crystal	symmetry	theory	free-carrier plasma frequency [eV]	Fermi-surface rms average of vF [×10⁵ m/s]	resistivity–mean free path product (ρλ) [×10⁻¹⁶ Ω m²]	minimum plasma energy ħω_p [eV]	maximum plasma frequency [eV]	product of resistivity and electron mean free path along the most favourable axis [×10⁻¹⁶ Ω m²]
Sc-Zn-Ga compound Sc4ZnGa3	No. 25	r²SCAN	3.64	3.91	15.5	2.40	4.92	9.13
Nb2Mo4Ge3C3	No. 15	r²SCAN	3.92	3.73	12.9	3.07	4.38	10.2
Cu-Ag-Zn compound CuAg2Zn6	No. 15	r²SCAN	6.24	10.3	13.7	5.74	6.85	12.1
SrFePdAl5	Imm2	r²SCAN	3.99	5.77	20.4	3.38	4.78	14.0